BaTm2ZnO5 (space group Pnma, orthorhombic) was studied in PBE0 (remark: 4f levels left out), where its calculated band gap equals 5.48 eV.
monazite-(Nd) (NdPO4) was studied in optB88-vdW (remark: 4f levels left out), where its calculated band gap equals 5.76 eV.